DFT results

At the PET-OMat-S (machine-learned potential) level, Ga2AlIn2As5 [R3m, #160] shows an elastic stiffness constant C44 of 28.22 GPa, a Hill-averaged Poisson ratio of 0.258, an empirical-model Hv of 4.770 GPa, a longitudinal sound velocity vl (polycrystalline) of 4.438 km s⁻¹, a S-wave velocity of the polycrystalline material of 2.536 km s⁻¹ and a θD from the mean sound velocity of 283.0 K.
At the DFT-PBEsol level, MgCdZnS3 [R3m, #160] shows an atomic volume of 22.1 A^3/atom.
According to MS-PBEl, BaTcN3 [Cmcm] has a theoretical band gap Eg of 0.00 eV.
According to DFT-r2SCAN, La2PdTe [R-3m, #166] has a N(E) within ~0.2 eV of EF of 0.604 states/eV per atom and a ⟨vF⟩ of 2.721 10⁵ m/s.